With DFT-HSE06, we obtain for Zn2CdTe3 (Cmc2_1) a theoretical band gap E_g of 1.94 eV.
Calculations on Y2AgSi (Fm-3m) with DFT-HSE06 yield a theoretical band gap E_g of 0.00 eV.
With SOGGA11, we obtain for Mg2Sc2Ni (Fmmm) a theoretical band gap E_g of 0.00 eV.
With DFT-r2SCAN, we obtain for TaRh2B4 (Immm) (+1.5% uniaxial strain along [001], other dimensions held) a theoretical band gap E_g of 0.00 eV.
Calculations on Hg2SeTe (P3m1) (+2.25% uniaxial strain along [1-100]) with DFT-PBEsol yield a theoretical band gap E_g of 0.00 eV.
With HSE03, we obtain for La2PtTe (R-3m) a theoretical band gap E_g of 0.00 eV.
Calculations on LiSb3O4Cl2 (Amm2) (+2% biaxial strain in the (100) plane) with PBE0 yield a theoretical band gap E_g of 3.62 eV.
With DFT-r2SCAN, we obtain for Li3H3I2ClBr3 (Cm) (+1% biaxial strain in the (001) plane) a theoretical band gap E_g of 4.43 eV.